YSi (Pnma) by r2SCAN meta-GGA => net magnetization 0.0 μB per atom
Sr3B2S6 (C2/c) by r2SCANh => net magnetization 0.0 μB per atom
CdZnSi2Sb4 (I-4) by r2SCAN meta-GGA => net magnetization 0.0 μB per atom
SrPdF4 (I4/mcm) by DFT (PBEsol) => net magnetization 0.0 μB per atom
Hg6Tl2Te (C2/c) by r2SCAN meta-GGA => net magnetization 0.0 μB per atom
Hf2MoTl (P4/mmm) by r2SCAN meta-GGA => net magnetization 0.0 μB per atom
V3WAl2C2 (P63/mmc) by r2SCAN meta-GGA => net magnetization 0.0 μB per atom
Sr3CaHf4O12 (Pm) by r2SCAN+rVV10 => net magnetization 0.0 μB per atom
Au2S (digold sulfide) (Pn-3m) by B3LYP => net magnetization 0.0 μB per atom
RbBa2Cr2F11 (I4/mmm) by r2SCAN+U => net magnetization 0.0 μB per atom
Ba5Tl2I2 (Cmce) by r2SCAN+rVV10 => net magnetization 0.0 μB per atom
InAlN2 (Pna21) by HSE06 hybrid DFT => net magnetization 0.0 μB per atom
BaCa2Ti2O7 (I4/mmm) by r2SCAN+rVV10 => net magnetization 0.0 μB per atom
wurtzite magnesium monosulfide by r2SCAN meta-GGA => net magnetization 0.0 μB per atom
GaV2O6 (Cm) by r2SCAN+U (remark: the magnetic order is undecided) => net magnetization 0.1 μB per atom
TaMoN2 (Pmmn) by r2SCAN meta-GGA => net magnetization 0.0 μB per atom
Zn3Ni36RhO40 (P-1) by r2SCANh (remark: the magnetic order is undecided) => net magnetization 0.1 μB per atom
GdCo2Ge2 (I4/mmm) by r2SCAN meta-GGA => net magnetization 0.0 μB per atom
Sc3SiTe2 (C2/m) by r2SCAN+rVV10 => net magnetization 0.0 μB per atom
La2ZrN3 (Immm) by r2SCAN meta-GGA => net magnetization 0.0 μB per atom
Ti3Tc2In (P4/mmm) by r2SCAN meta-GGA => net magnetization 0.0 μB per atom
ScIn3S6 (R-3) by r2SCAN+rVV10 => net magnetization 0.0 μB per atom
ThCr2Si2-type BaCo2As2 (I4/mmm) by r2SCAN+rVV10 => net magnetization 0.0 μB per atom
Bi4Cu3V2O14 (P-1) by r2SCAN+U => net magnetization 0.0 μB per atom
stannite Cu2ZnGeS4 (I-42m) by r2SCAN meta-GGA => net magnetization 0.0 μB per atom
Hf3NiN (Cmcm) by r2SCAN meta-GGA => net magnetization 0.0 μB per atom
HgZnS2 (R3m) by r2SCANh => net magnetization 0.0 μB per atom
Sr3SiO5 (I4/mcm) by r2SCAN+rVV10 => net magnetization 0.0 μB per atom
Co4Ga3Ge (R-3m) by r2SCAN meta-GGA (remark: the magnetic order is undecided) => net magnetization 0.0 μB per atom
MnNi5 (Cmmm) by r2SCAN meta-GGA => net magnetization 1.2 μB per atom
CdGaAl3Sb4Se (R3m) by r2SCAN+rVV10 => net magnetization 0.0 μB per atom
Cs2LiCl3 (Cmcm) by r2SCAN meta-GGA => net magnetization 0.0 μB per atom